Formula; Space group; System; Method; Remark; Result
Hf4Ti8Bi3Sb; Cm; -; r2SCAN; -; calculated energy band gap 0.0 eV
NiIrMo2Ge2; P-4m2; (001) surface, film 12.6 angstroms in thickness; HSE06; -; calculated energy band gap 0.0 eV
Ni3Fe; R-3m; (11-20) surface, 4.9 Å film; HSE12s; doubtful: it includes the strain energy of another functional's geometry; specific surface energy 1.3 J m⁻²
Mo3WZr2; R-3m; -; TM; -; average volume per atom 18 Å^3/atom